Computed values

Task: estimate the TASK result for C_Si near the 4H-SiC(1-100)/SiO2 interface (on the 4H-SiC side, 2.0 Å from interface 1, site with 4 C nearest neighbors) (remark: one site in one model; the same calculation in HSE06 missed its lab check).
Answer: position of the +1/0 charge transition level relative to the valence-band maximum of 4H-SiC 0.47 eV and position of the 0/-1 charge transition level relative to the valence-band maximum of 4H-SiC 2.49 eV